Computed values

Formula & Space group & Case & Theory & Remark & Result \\
\hline
reaction Cu(iPr-amd)* → Cu(CH3CH(CH2)NC(CH3)NCH(CH3)CH3)* + H* on Al-terminated θ-CuAl2(001) & - & iPr-amd: N,N'-diisopropylacetamidinate & harmonic transition-state theory on RPBE//rev-vdW-DF2 & - & log10(kf/s⁻¹) at 200 °C -2.9; log10(kf/s⁻¹) at 300 °C -0.3; log10(kf/s⁻¹) at 400 °C 1.6; log10 kb (s⁻¹ per site, unit coverages) at 300 °C 1.7; common logarithm of the reaction probability per molecule striking the surface from the gas at 300 °C 0.0 \\
wz-GaN with a cation-site B concentration of 4.17% & - & (0001) film, equibiaxial strain -1%, one SQS realization, cell contents Ga46B2N48 & DFT-LDA & not checked against measurements & cell length a 3.095 angstrom; unit-cell edge c 5.125 angstrom \\
bare RuAl(110) & - & surface Al atom (bonded to 6 Ru and 2 Al, and to O of the adsorbate; level with the adsorbate-free surface's top heavy atom; one of 3 alike) beside reacted O3 (split into 3 × O (on Al and Ru)), coverage 1.00 per nm² & RPBE ΔSCF on r²SCAN+rVV10 geometries & its lab check passed, but had no case like this; other products may be lower & Al 2p3/2 chemical shift referenced to the substrate's own Al 2p3/2 line 0.30 eV \\
amorphous In-Zn mixed oxide with a molar In-to-Zn ratio of 1:1 & - & O atom (bonded to 4 In; 3.14 Å from the defect) at interstitial H (charge -1; as a hydroxyl; nearest metals Zn at 2.7 Å, In at 2.7 Å, In at 2.8 Å, Zn at 2.8 Å and In at 3.0 Å) & r²SCAN & such values missed their lab check; a learned potential made the glass; it may ionize in a larger cell; metals trap two of the electrons, and in HSE06 such forms are almost never as stable as charge +1; includes a lasting rearrangement of the glass & electric quadrupole coupling constant C_Q of the O-17 nucleus -0.95 MHz; asymmetry ηQ of the quadrupole coupling tensor 0.46 \\
TiSi & Pnma & Al on Ti's site & LAK + defect scattering theory & not checked against measurements; only the initial slope, as a whole at.% may add far less & direction-averaged residual resistivity per atomic percent in the dilute limit 49.0 μΩ cm per at.% \\
bare Ru(0001) & - & reaction [C3H9OSi]* + Hf(NMe2)4 → NMe2* + [C3H9OSi]Hf(NMe2)3* (Hf(NMe2)4 = tetrakis(dimethylamido)hafnium) at a full inhibitor layer of methoxytrimethylsilane (bound by SiMe3(OMe) → SiC4H11O* + ½ H2; 2.5 per nm²), 1.57 nm² cell, gas at 10 Pa & transition-state theory on optB88-vdW//r²SCAN+rVV10 & not checked against measurements; from a constrained structure, not a true saddle; the product can fall back, so it assumes a further step that takes 1 s; with estimated vibrations & common logarithm of the net per-site reaction rate in s⁻¹ at 150 °C, competition from other reactions ignored -21.1; common logarithm of the net per-site reaction rate in s⁻¹ at 250 °C, competition from other reactions ignored -20.9; common logarithm of the net per-site reaction rate in s⁻¹ at 350 °C, competition from other reactions ignored -20.7 \\
Hf0.5Zr0.5O2 (polar orthorhombic, No. 29) doped with Sc and W on 6.25% and 3.12% of the cation sites respectively & - & cell and ions relaxed to zero stress, single Zr15Hf14Sc2WO64 SQS cell & DFT-LDA & - & average low-frequency dielectric constant at constant strain 23.4; static relative permittivity εr along the long axis a at constant strain 20.6; static relative permittivity εr along the b axis at constant strain 25.7; clamped static relative permittivity along the polar axis c 23.8 \\
TiCr2 & Fd-3m & (111) top surface, current in that plane and perpendicular to [10-1], single crystal with fully diffuse surfaces & r²SCAN + a Boltzmann size-effect model & not checked against measurements; its bulk resistivity comes from a calculation that missed its lab check & resistivity at 295 K for a film thickness of 5 nm 26.0 μΩ-cm; resistivity at 295 K for a film thickness of 10 nm 20.2 μΩ-cm; resistivity at 295 K for a film thickness of 20 nm 17.1 μΩ-cm \\
gaseous Si2Cl6 & - & name: hexachlorodisilane (HCDS) & r²SCAN-D4//ωB97X-D3(BJ) & this method's mean absolute error is over its lab check's limit & vertical ionization energy 10.12 eV \\
amorphous Si3N4 with 4.3 F and 4.3 NH per nm² & - & reaction N-H* + Ru(tmm)(CO)3 → N-Ru(CO)3(tmm·H)* (Ru(tmm)(CO)3 = tricarbonyl(trimethylenemethane)ruthenium), 1.16 nm² cell, gas at 10 Pa & transition-state theory on r²SCAN+rVV10 & this method missed its lab check on sticking probabilities; its edge-sharing tetrahedra may be unusually reactive; one patch of a glass that a learned potential made; the product can fall back, so it assumes a further step that takes 1 s; the saddle may be that of another motion; the slab has a lower form & common logarithm of the net per-site reaction rate in s⁻¹ at 150 °C, competition from other reactions ignored -10.7; common logarithm of the net per-site reaction rate in s⁻¹ at 250 °C, competition from other reactions ignored -10.9; common logarithm of the net per-site reaction rate in s⁻¹ at 350 °C, competition from other reactions ignored -11.3; common logarithm of the net per-site reaction rate in s⁻¹ at 450 °C, competition from other reactions ignored -11.6 \\
Si–Si bond rupture in aqueous medium with HF as the etching species (silicon represented by the cluster Si(SiH3)F2–SiH3) & - & 1 M etchant, 3 more waters treated explicitly, associative channel & DLPNO-CCSD(T)/CBS//B3LYP-D4 plus ωB97M-V/SMD solvation & this method missed its lab check & ΔG‡ at 25 °C (maximum rise in G from the reactants or any prior minimum) 84.6 kJ mol⁻¹; log10 of the pseudo-first-order Eyring rate constant per bond in s⁻¹ at 25 °C and 1 mol/L etchant -2.0 \\
α-cristobalite SiO2(101) surface with 4.9 single silanol groups per nm² & - & O atom (in C3H8AlO2; bonded to H and Al) of the adsorbed product of the step O-AlMe(OiPr)* + H2O → O-Al(OH)(OiPr)* + CH4 (earlier: AlMe2(OiPr) monomer binds at O-H and loses Me as CH4), adsorbate coverage of 0.61 per nm² & r²SCAN on r²SCAN+rVV10 geometries & the product may have lower forms & ground-state Bader charge of O -1.47 e; net Bader charge of the core-ionized oxygen atom, core-hole charge included -0.96 e; core-hole-induced increase in the adsorbate's Bader electron count (overestimates CT) 0.10 \\
sinoite (Si2ON2) & - & interstitial zinc, chemical potentials referenced to the elemental phases & rev-vdW-DF2 with HSE06 band edges & a lower state may be missing; not checked against measurements & defect formation energy with EF halfway between the VBM and CBM 3.15 eV; q minimizing the formation energy E_f(q) at EF = Eg/2 above the VBM 0.00 e \\
GaMgY & P-62m & relaxed using the r2SCAN functional & HSE & - & ⟨vF⟩ 5.38 ×10⁵ m/s \\
gas-phase protolysis Pt(acac)2 + N2H4 → Pt(NH2NH)(acac) + Hacac & - & Hacac: acetylacetone (enol), acac: acetylacetonate & ωB97M-V//ωB97X-D3(BJ) & this method missed its lab check on transition metals' reaction enthalpies & reaction enthalpy ΔHr (298 K) 67.9 kJ mol⁻¹; reaction Gibbs energy ΔrG at 100 °C and 1 bar 52.8 kJ mol⁻¹; reaction Gibbs energy ΔrG at 200 °C and 1 bar 48.2 kJ mol⁻¹; reaction Gibbs energy ΔrG at 300 °C and 1 bar 43.5 kJ mol⁻¹; reaction Gibbs energy ΔrG at 400 °C and 1 bar 38.8 kJ mol⁻¹ \\
a-TiO2 (4.1 OH/nm²) & - & reaction O-H* + RuO4 → O-RuO3(OH)*, supercell area of 1.46 nm² & r²SCAN+rVV10 & this method missed its lab check on barriers; one patch of a glass that a learned potential made & activation barrier relative to the adsorbed state 1.25 eV; ETS relative to the separated reactants 0.53 eV \\